Calculated properties

| Crystal | Space group | Functional | Spectral width of the indefinite-permittivity range [eV] | Average interband ε₂ between 800 and 2500 nm |
|---|---|---|---|---|
| Pd2RhTe2 | Ibam | DFT-r2SCAN | 0.00 | 33 |